Calculations on Ba2LaAcO4Cl2 [Amm2] with MACE-MPA-0 (machine-learned potential) yield a ΔEf of -3.05 eV/atom.

With RPA@r²SCAN, we obtain for MgZrIrAl [F-43m] a ΔEf of -0.69 eV/atom.

Calculations on the lanthanum silver fluoride LaAgF4 [P4/mmm] with RPA@r²SCAN (remark: doubtful: it includes the strain energy of another functional's geometry) yield a ΔEf of -3.21 eV/atom.

Calculations on ordered Zr0.75Ti0.25O2 [Cmmm] with r²SCAN+rVV10 (remark: doubtful: it includes the strain energy of another functional's geometry) yield a ΔEf of -3.67 eV/atom.

Calculations on the lead mercury sulfide Pb2HgS3 [I4/mmm] with HSE (remark: doubtful: it includes the strain energy of another functional's geometry) yield a ΔEf of -0.38 eV/atom.

Calculations on the copper cadmium aluminum telluride CuCdAlTe3 [Cm] with PET-MAD-S 1.6 (machine-learned potential) yield a ΔEf of -0.47 eV/atom.

Calculations on Hg4Cd2SeTe5 [Cm] with r²SCAN yield a ΔEf of -0.33 eV/atom.

Calculations on NbZrSTe3 [P3m1] with vdW-DF3-opt2 yield a ΔEf of -0.78 eV/atom.

Calculations on the Cu-In-Bi compound Cu3In2Bi [Amm2] with r²SCAN yield a ΔEf of 0.17 eV/atom.

With GGA-PBEsol, we obtain for the Sm-Zn compound SmZn5 [P6/mmm] a ΔEf of -0.27 eV/atom.

Calculations on the magnesium iron chloride MgFeCl6 [R-3] (FM spin arrangement) with GGA-PBEsol yield a ΔEf of -1.01 eV/atom.

Calculations on the lanthanum cadmium germanide La2Cd2Ge [Cmcm] with GGA-PBEsol yield a ΔEf of -0.49 eV/atom.

With r²SCAN, we obtain for SrPdTe [I41md] a ΔEf of -1.27 eV/atom.

With HSE, we obtain for NbW5Mo [Fmm2] a ΔEf of -0.02 eV/atom.

With r²SCAN, we obtain for Sc2GeTe [P3m1] (P3m1 ordered phase, 38% dissimilar pairs) a ΔEf of -1.08 eV/atom.

With MACE-MPA-0 (machine-learned potential), we obtain for Fe6Co [R-3m] a ΔEf of -0.02 eV/atom.